With GGA-PBEsol, we obtain for ordered Zr₀.₅Ti₀.₅O₂ [Cmmm] (+2% uniaxial strain along [100]) a longest distance from Zr to its first shell of neighbours of 2.110 Å and a mean transverse strain of -0.331 %.
Calculations on Fe₅CoNi₄ [P2/m] (+1% biaxial strain in the (001) plane) with GGA-PBEsol yield a density of states within about 0.2 eV of the Fermi level of 0.790 states/eV per atom, a spin polarisation near the Fermi level of -36.38 %, a largest spin moment on one atom of 2.554 μB, an energy relative to the unstrained cell of 3.018 meV/atom and a mean in-plane stress, positive in tension of 4.203 GPa.
With DFT-LDA, we obtain for AgTe₃ [Im-3m] (-1.5% uniaxial strain along [111]) (remark: doubtful) a density of states within about 0.2 eV of the Fermi level of 0.384 states/eV per atom and a mean Fermi velocity of 8.468 10⁵ m/s.
Calculations on NiAs [P6₃/mmc] (on the lattice of MnAs) with r²SCAN yield a magnetic moment of 0.00 μB per atom.